{"compound": "H diffusion in fcc Al along the Σ3 (112) symmetric tilt grain boundary with tilt axis [1-10]", "method": "PBEsol", "remark": "the same calculation in r2SCAN missed its lab check", "segregation energy referenced to the solute's lowest-energy site in bulk Al (negative values favor segregation) [eV]": -0.23}